DFT results

crystal & system & theory & remark & solution energy relative to a free iridium atom [eV] \\
\hline
extra iridium atom in porous organosilicate glass (SiCOH) with a 2:3 methyl-to-Si ratio & q = +1, EF = Eg/2 above the VBM, average of the lowest-energy sites of all cells & HSE06 on r2SCAN geometries & not checked against measurements; the glass is a bond-switching model & -2.53 \\